First-principles data

PBEsol gives rhombohedral BiAlO3 [R3c] a CBM effective mass of 0.41 m₀.

rev-vdW-DF2 predicts that Ge3 S1 Se3 Sn1 [Pm] (remark: doubtful) has a CBM effective mass of 0.23 m₀.

PBEsol gives Al2 Ga1 In5 N8 [Cm] ((001) in-plane biaxial strain of -3.6%) a CBM effective mass of 0.11 m₀.

r²SCAN predicts that Mo1 S1 Te3 W1 [P3m1] ((0001) in-plane biaxial strain of -2.4%) has a CBM effective mass of 0.48 m₀.

PBEsol predicts that S6 Sn2 Zr1 [C2/m] ((001) in-plane biaxial strain of -1.5%) has a CBM effective mass of 0.68 m₀.

PBE gives Cu2 Ga1 O4 Sc1 [P-3m1] a CBM effective mass of 0.44 m₀.

PBEsol predicts that K2TaNbO6 [Fm-3m] has a CBM effective mass of 0.38 m₀.

WC gives rhombohedral aluminum trifluoride (pressurized to 2 GPa) a CBM effective mass of 0.58 m₀.

r²SCAN gives Hg1 Mg1 Te3 Zn1 [Imm2] (+2% (001) biaxial strain, out-of-plane dimension fixed) a CBM effective mass of 0.09 m₀.

RPBE gives Mg1 Se3 Zn2 [Imm2] (ε = +4.5% along [001], all other strain components zero) a CBM effective mass of 0.13 m₀.

PBEsol predicts that Mo1 O5 Zr1 [Pm] (remark: doubtful) has a CBM effective mass of 0.66 m₀.

PBEsol predicts that MgSc2O4 [I4/mmm] (on the lattice of MgY2O4) has a CBM effective mass of 0.85 m₀.

GLLB-SC predicts that F4 H4 N1 Sc1 [I4/mcm] has a CBM effective mass of 0.65 m₀.

PBEsol+D3 predicts that Al2 As2 Ga1 P1 [P3m1] has a CBM effective mass of 0.33 m₀.

LDA gives an atomically thin sheet of Mo1 S1 Se1 (uniaxially strained in-plane by +0.8%, normal to a shortest lattice vector) (remark: doubtful) a CBM effective mass of 0.51 m₀.

PBE gives O10 Sb1 Ta3 [Amm2] (remark: doubtful) a CBM effective mass of 1.18 m₀.